crystal & space group & case & functional & remark & result & observed \\
\hline
PbSnSi & C2/m, #12 & - & PBEsol & - & mass density 7.198 g/cc; average nearest-neighbour interatomic distance 2.591 Å; a-axis length 17.45 Å; lattice constant b 3.612 Å; lattice constant c 5.395 Å; conventional unit-cell parameter β 106.2 deg & - \\
δ-TaN & Fm-3m & - & PBEsol & - & mass density 15.42 g/cc; average nearest-neighbour interatomic distance 2.189 Å; a-axis length 4.379 Å; mean distance d$_{avg}$ of the 6 nearest atoms from the Ta site 2.189 Å & density 15.6 g/cm³ (δ, fcc), a = 4.33 Å (cubic) \\
AlBP$_{2}$ & Pmn2$_{1}$, #31 & - & PBEsol & - & mass density 2.667 g/cc; average nearest-neighbour interatomic distance 2.066 Å & - \\
AlB3N3As & Imm2 & - & rev-vdW-DF2 & - & mass density 3.084 g/cc; average nearest-neighbour interatomic distance 1.566 Å; a-axis length 5.778 Å; lattice constant b 6.496 Å; lattice constant c 5.059 Å; mean distance d$_{avg}$ of the 3 nearest atoms from the As site 1.961 Å & - \\
Bi$_{2}$O$_{3}$ & Fdd2, #43 & - & PBE & - & mass density 8.333 g/cc; lattice constant c 3.743 Å; mean distance d$_{avg}$ of the 4 nearest atoms from the Bi site 2.291 Å & Bi2O3 (bismite, P21/c): density 9 g/cm³ \\
CdCuSe$_{2}$ & R3m, #160 & - & r2SCAN & - & mass density 5.730 g/cc; average nearest-neighbour interatomic distance 2.455 Å; a-axis length 4.055 Å; lattice constant c 20.38 Å; mean distance d$_{avg}$ of the 4 nearest atoms from the Cd site 2.613 Å & - \\
HgMg$_{5}$O$_{6}$ & C2/m, #12 & - & PBE & - & mass density 5.470 g/cc; average nearest-neighbour interatomic distance 2.128 Å; a-axis length 16.17 Å; lattice constant b 3.086 Å; lattice constant c 5.381 Å; conventional unit-cell parameter β 109.0 deg & - \\
TaHfC2 & P4/mmm & - & PBEsol & - & mass density 13.83 g/cc; average nearest-neighbour interatomic distance 2.254 Å; a-axis length 3.196 Å; lattice constant c 4.508 Å; mean distance d$_{avg}$ of the 6 nearest atoms from the Hf site 2.258 Å & Ta0.5Hf0.5C (alloy, rock salt, Fm-3m): density 13.6 g/cm³ (X-ray diffraction) \\
SnPd & R$\bar{3}$m, #166 & - & PBEsol & - & mass density 10.06 g/cc; average nearest-neighbour interatomic distance 2.790 Å; a-axis length 3.207 Å; lattice constant c 12.52 Å; shortest Pd nearest-neighbor distance 2.790 Å & - \\
cubic Ti$_{2}$C & - & -2% (001) biaxial strain & PBE & - & mass density 4.530 g/cc; average nearest-neighbour interatomic distance 2.090 Å; min. Ti–1NN distance 2.090 Å; largest Ti–ligand distance in the first coordination shell 2.120 Å; lattice strain Δd/d$_{0}$ of the (001) planes 2.160 % & - \\
AuCoSn2 & R3 & - & PBE & - & mass density 10.16 g/cc; average nearest-neighbour interatomic distance 2.624 Å; a-axis length 7.227 Å; lattice constant c 16.05 Å; mean distance d$_{avg}$ of the 8 nearest atoms from the Co site 2.680 Å & - \\
Al$_{2}$CaCGe & P3m1, #156 & - & PBE & doubtful & mass density 3.401 g/cc; average nearest-neighbour interatomic distance 2.346 Å; lattice constant c 6.789 Å; mean distance d$_{avg}$ of the 15 nearest atoms from the Ca site 3.288 Å & - \\
CdSiAsCl & P3m1, #156 & - & rev-vdW-DF2 & - & mass density 4.058 g/cc; average nearest-neighbour interatomic distance 2.535 Å; a-axis length 4.166 Å; lattice constant c 13.66 Å; mean radius of the first coordination shell around the arsenic site 2.577 Å & - \\
TiZrSe$_{4}$ & P$\bar{4}$m2, #115 & - & PBE & - & mass density 5.482 g/cc; average nearest-neighbour interatomic distance 2.641 Å; a-axis length 4.562 Å; lattice constant c 6.621 Å; mean distance d$_{avg}$ of the 2 nearest atoms from the Se site 2.641 Å & - \\
V$_{3}$NbSi$_{3}$Ge & Pm, #6 & - & PBEsol & - & mass density 6.028 g/cc; average nearest-neighbour interatomic distance 2.528 Å; a-axis length 4.653 Å; lattice constant b 3.043 Å; lattice constant c 7.834 Å; conventional unit-cell parameter β 90.06 deg & - \\
NbSTe & P-6m2 & - & PBE+D3(BJ) & - & mass density 6.497 g/cc; average nearest-neighbour interatomic distance 2.639 Å; a-axis length 3.394 Å; lattice constant c 12.94 Å; mean distance d$_{avg}$ of the 6 nearest atoms from the Nb site 2.639 Å & - \\
In$_{10}$HgCa & P6/mmm, #191 & - & PBE & - & mass density 6.374 g/cc; average nearest-neighbour interatomic distance 3.220 Å; a-axis length 6.127 Å; lattice constant c 11.13 Å; mean distance d$_{avg}$ of the 6 nearest atoms from the Hg site 3.538 Å & - \\
Ga$_{2}$CaAs$_{2}$ & R$\bar{3}$m, #166 & - & PBE & - & mass density 4.609 g/cc; average nearest-neighbour interatomic distance 2.615 Å; a-axis length 4.036 Å; lattice constant c 25.23 Å; mean distance d$_{avg}$ of the 3 nearest atoms from the As site 2.552 Å & Ga2CaAs2 (trigonal): density 4.793 g/cm³ (200 K, calculated from X-ray cell) \\
V$_{2}$HF & P$\bar{4}$m2, #115 & - & PBE & - & mass density 4.846 g/cc; average nearest-neighbour interatomic distance 1.824 Å; a-axis length 2.838 Å; lattice constant c 5.187 Å; mean distance d$_{avg}$ of the 2 nearest atoms from the V site 1.708 Å & - \\
SiGe$_{7}$ & Pmm2, #25 & - & PBE & - & mass density 4.745 g/cc; average nearest-neighbour interatomic distance 2.464 Å; a-axis length 4.051 Å; lattice constant b 8.102 Å; lattice constant c 5.721 Å; mean distance d$_{avg}$ of the 4 nearest atoms from the Si site 2.445 Å & - \\
AlW$_{6}$Si & Pm$\bar{3}$, #200 & - & PBE & - & mass density 15.63 g/cc; average nearest-neighbour interatomic distance 2.553 Å; a-axis length 4.974 Å; mean distance d$_{avg}$ of the 14 nearest atoms from the W site 2.890 Å & - \\
LiF & Fm-3m & -0.5% biaxial strain in the (001) plane & PBE & - & mass density 2.591 g/cc; average nearest-neighbour interatomic distance 2.020 Å; min. F–1NN distance 2.020 Å; largest F–ligand distance in the first coordination shell 2.038 Å; lattice strain Δd/d$_{0}$ of the (001) planes 0.424 % & unstrained LiF (NaCl type, Fm-3m): density 2.64 g/cm³ \\
SnPbBa$_{2}$O$_{6}$ & Fm$\bar{3}$m, #225 & - & PBE & - & mass density 7.415 g/cc; average nearest-neighbour interatomic distance 2.283 Å; a-axis length 8.545 Å; mean distance d$_{avg}$ of the 6 nearest atoms from the Pb site 2.187 Å & - \\
BiInAu$_{2}$Co & P3m1, #156 & - & PBE & - & mass density 11.50 g/cc; average nearest-neighbour interatomic distance 2.765 Å; a-axis length 4.432 Å; lattice constant c 6.593 Å; mean distance d$_{avg}$ of the 11 nearest atoms from the Bi site 3.255 Å & - \\